{"formula": "monoclinic HfO₂", "case": "complex of W incorporated on the Hf sublattice and Zr incorporated on the Hf sublattice (WHf–ZrHf)", "xc": "r2SCAN", "lowest calculated energy vs. the NN pair (charge +2, separation 4.54 Å) [eV]": 0.01}
{"formula": "wurtzite GaN", "sg": "P6₃mc", "case": "complex of Al incorporated on the Ga sublattice and Cd incorporated on the Ga sublattice (AlGa–CdGa)", "xc": "r2SCAN", "lowest calculated energy vs. the NN pair (charge -1, separation 4.5 Å) [eV]": 0.04}